Calculated properties

## Ru cluster with 6 atoms on Ag(111), lowest form found, unreacted with the surface
r²SCAN+rVV10 results
remark: this method missed its lab check; the program warned about an electronic state
energy to detach one atom as an isolated adatom: 2.52 eV

## OH-terminated α-cristobalite SiO2(101), 4.9 single SiOH/nm², reaction O-Hf(MeCp)2(OMe)* + H2O + H2O → O-Hf(MeCp)2(OH)* + MeOH + H2O (co-reactant's ligand exchange; following O-H* + Hf(MeCp)2Me(OMe) → O-Hf(MeCp)2(OMe)* + CH4; the grafted Hf is bonded to one O of the surface), 1.63 nm² cell
HSE06-D3(BJ)//r²SCAN+rVV10 results
remark: not checked against measurements
co-adsorption energy of both molecules before reaction (negative if bound): -1.19 eV
reaction energy (from the separated reactants to the separated products): 0.31 eV
reaction energy (from the separated reactants to the separated products, at the best site found): -0.09 eV
reaction energy (from the separated reactants to the adsorbed products, before desorption): -0.39 eV
desorption energy of both gaseous products: 0.70 eV

## pyridine adsorbed on hydroxylated bixbyite In2O3(111), with 3.4 bridging OH per nm², coverage 0.56 per nm², intact
RPBE-D3//r²SCAN+rVV10 results
remark: not checked against measurements
adsorption energy (negative if bound): -0.89 eV

## surface reaction CF4_ads → CF3_ads + F_ads on single-crystal Ir(211)
optB88-vdW//rev-vdW-DF2 results
remark: the same calculation in rev-vdW-DF2 missed its lab check; the barrier may be too low, as DFT didn't follow the whole path
activation barrier from the adsorbed reactant: 1.56 eV
energy of the transition state relative to the gas-phase reactant: 1.30 eV

## Ag adatom on substrate-free graphene with a nanopore of four missing atoms (one C and its three nearest neighbours)
HSE06+rVV10 on r²SCAN+rVV10 geometries results
remark: not checked against measurements; leaving the opening costs more; this method shows no barrier at that structure
barrier to pass through the sheet from its deepest site: -0.09 eV

## polar orthorhombic (Pca21) HfO2 with In on 12.5% of the cation sites and Nb on 12.5% of the cation sites, stress-free, one quasi-random Hf24In4Nb4O64 cell, uniform polarization reversal with oxygen crossing the cation planes, through Pbcm
r2SCAN meta-GGA results
remark: the same calculation in r2SCAN+rVV10 missed its lab check; real films switch at far lower fields
intrinsic coercive field from the path's steepest slope (forward): 18.4 MV/cm
intrinsic coercive field from the path's steepest slope (backward): 17.0 MV/cm

## otherwise clean InP(001)-2×4 with mixed dimers, reaction H* + H* → H2(g) (recombinative desorption) at the two atoms of one dimer (In-H and P-H), 2.77 nm² cell
RPBE//r²SCAN+rVV10 results
remark: not checked against measurements
reaction energy (to the separated products): 0.10 eV
reaction energy (to the adsorbed products, before desorption): 0.12 eV
desorption energy of the gaseous product: -0.02 eV

## W(110) (clean surface), Mo(CO)6 adsorbed, 1.13 nm² cell, gas at 10 Pa
transition-state theory on optB88-vdW//r²SCAN+rVV10 results
remark: not checked against measurements; the adsorbed molecule has a nearly broken bond
log10 of the equilibrium fractional coverage by the intact molecule, ignoring reactions (250 °C): 0.0

## reaction Ru(C2H5)Cp(CO)2* → Ru(cyclo[CCHCHCHCH])(C2H5)(CO)2* + H* on Ru(0001) precovered with 1.9 (Cp) per nm², 1.59 nm² cell
harmonic transition-state theory on rev-vdW-DF2 results
remark: this method missed its lab check on clean surfaces' barriers; may be too fast, as any rise to the separated fragments isn't counted
log10 of the forward rate constant in s⁻¹ (200 °C): 11.5
log10 of the forward rate constant in s⁻¹ (300 °C): 11.7
log10 of the forward rate constant in s⁻¹ (400 °C): 11.8
log10 of the reaction probability per collision from the gas (300 °C, if the layer doesn't block it): 0.0

## α-AlF3(01-12) decorated with a single added AlF3 unit, ligand transfer F* + AlCl(CH3)2 → CH3* + AlFCl(CH3), which hands CH3 to the added Al atom (originally bonded to 5 F; already with 2 CH3 in place of as many F), 1.92 nm² cell
ωB97M-V//r²SCAN+rVV10 results
remark: r2SCAN+rVV10 missed its lab check on barriers; a higher saddle may lie on the way
activation barrier (from the adsorbed state): 1.84 eV
transition-state energy (relative to the separated reactants): -0.40 eV

## the reaction SiHI2* → SiI2* + H* on Ni/Si-terminated NiSi(010) (axes b < a < c)
r²SCAN+rVV10//rev-vdW-DF2 results
remark: the same calculation in rev-vdW-DF2 missed its lab check; a bond is so stretched that an adsorbate may be little more than its pieces; the barrier may be far too high, as the path may not begin at the reactant's lowest pose
activation barrier from the adsorbed reactant: 0.25 eV

## isolated Co adatom at the A-type step (square microfacet) of Al(111)
r²SCAN+rVV10 results
remark: this method missed its lab check on barriers; the adatom is metastable, as it's lower once it enters or rearranges the surface
hopping barrier on the upper terrace: 0.135 eV
hopping barrier along the step's foot: 0.807 eV
barrier for descending the step by a hop, from its upper edge: 0.587 eV
Ehrlich-Schwoebel barrier by a hop (descent saddle less terrace saddle): 0.452 eV
barrier for descending the step by exchange, from its upper edge: 0.183 eV
Ehrlich-Schwoebel barrier by exchange (descent saddle less terrace saddle): 0.047 eV

## La-doped wurtzite Al0.75Sc0.25N with La on 8.33% of cation sites, (0001) film at -3% biaxial strain, one quasi-random Al32Sc12La4N48 cell, single domain
DFT (PBEsol) results
remark: the same calculation in r2SCAN+rVV10 missed its lab check
piezoelectric constant d33,f of a clamped film (along its normal): 7.18 pm/V

## polar orthorhombic (Pca21) ZrO2 with Si on 6.25% of the cation sites, (001) film at -2% biaxial strain, one quasi-random Zr30Si2O64 cell, uniform polarization reversal with the polar and spacer layers swapping roles
r2SCAN meta-GGA results
remark: not checked against measurements
switching barrier: 13.5 meV per formula unit
energy of the reversed state relative to the start, with the dopants left in place: -3.8 meV per formula unit
spontaneous polarization (half the charge switched along c): 38.7 μC/cm²

## Cl on O's site in amorphous InGaZnO4, at an O site originally bonded to Ga at 1.89 Å, Ga at 1.89 Å, In at 2.20 Å
HISS results
remark: a learned potential made the glass; not checked against measurements; one site in one model
transition level below conduction band (+1/-1): -0.49 eV

## amorphous Al2O3 with 7.2 OH per nm², tetrakis(dimethylamido)hafnium adsorbed on a full inhibitor layer of (dimethylamino)trimethylsilane (bound by SiMe3(NMe2) + H* → SiC3H9* + C2H7N; 2.7 per nm²), less one molecule per cell,, 1.11 nm² cell
transition-state theory on rev-vdW-DF2//r²SCAN+rVV10 results
remark: not checked against measurements; one patch of a glass that a learned potential made; the slab has a lower form; with estimated vibrations
Arrhenius activation energy of molecular desorption (250 °C): 0.80 eV
log10 of the rate constant of molecular desorption in s⁻¹ (150 °C): 9.6
log10 of the rate constant of molecular desorption in s⁻¹ (250 °C): 11.4
log10 of the rate constant of molecular desorption in s⁻¹ (350 °C): 12.6

## neutral Kr atom interacting with a neutral Sb atom in vacuum, lowest electronic state found, positive if the Sb end is positive
scalar-relativistic r²SCAN results
dipole moment (2.2 Å apart): -3.54 D
dipole moment (2.4 Å apart): -3.03 D
dipole moment (2.6 Å apart): -2.09 D
dipole moment (2.8 Å apart): -1.56 D
dipole moment (3 Å apart): -1.12 D
dipole moment (3.25 Å apart): -0.71 D

## (111) surface of silicon with every outermost atom terminated by a single hydrogen atom, etch step (*Si)Si(OH)3 + H2O2(g) → *Si(OH) + Si(OH)4(g) (H2O2 breaking the last Si-Si back bond; once the site has reacted with 2 H2O), 1.15 nm² cell
r²SCAN+rVV10 results
remark: not checked against measurements; may include the relief of strain in an etched pit
reaction energy (from the separated reactants to the separated products): -5.25 eV

## aqueous [Ru(C2H8N2)(H2O)4]²⁺, octahedral, singlet, ligand bound by 2 amine N; ligand, in any protonation state: ethylenediamine
B3LYP-D4/C-PCM with 12 explicit outer waters results
mean bond length from Ru to the ligand's amine N: 2.098 Å
mean bond length from Ru to water: 2.188 Å
number of hydrogen bonds donated to the outer waters: 10
number of hydrogen bonds accepted from the outer waters: 4

## a-In–Ga–Zn–O with cation ratio In:Ga:Zn = 3:1:2, O atom (bonded to 2 In and 1 Zn; to 3 In and 1 Zn without the defect; 1.79 Å from the defect) at an O vacancy (charge +2; the missing O was bonded to 3 In; nearest metals In at 2.1 Å, In at 2.2 Å, In at 2.6 Å, In at 2.7 Å and Zn at 3.6 Å)
LAK on r²SCAN geometries results
remark: such values missed their lab check; a learned potential made the glass
quadrupole coupling C_Q of ¹⁷O: 5.10 MHz

## superlattice built from repeated rutile TiO2/SiO2 (100) bilayers, 1 and 3 cation planes in turn, stress-free, space group P2/m, the ideal rutile cell's axes, single domain at 0 K and fixed strain
DFT-LDA results
remark: the same calculation in r2SCAN+rVV10 missed its lab check; undoped rutile TiO2 comes out much too soft
mean static permittivity: 42.4
static permittivity normal to the layers: 15.4
static permittivity along a: 15.4
static permittivity along b: 16.7
static permittivity along c: 95.1

## polar orthorhombic (Pca21) Hf0.5Zr0.5O2 with Ce on 12.5% of the cation sites, (001) film at -2% biaxial strain, one quasi-random Hf14Zr14Ce4O64 cell
DFT (PBEsol) results
remark: not checked against measurements
lattice constant a: 5.171 Å
lattice constant b: 4.985 Å
lattice constant c: 5.191 Å

## bare RuAl(110) surface, O atom (bonded to C and Ti, and to Al of the surface; one of 2 alike) of intact adsorbed Ti(OMe)4, coverage 1.00 per nm²
r²SCAN on r²SCAN+rVV10 geometries results
Bader charge of O (ground state): -1.35 e
Bader charge of O (with the core hole, counting its charge): -0.82 e
adsorbate's gain of Bader electrons with the core hole (which overstates the charge transfer): 0.48

## wurtzite AlN co-doped with Zn on 2.08% of cation sites and O on 2.08% of anion sites, stress-free, one quasi-random Al47ZnN47O cell
HSE06 hybrid DFT results
static permittivity perpendicular to c (at fixed strain): 7.76
static permittivity along c (at fixed strain): 9.17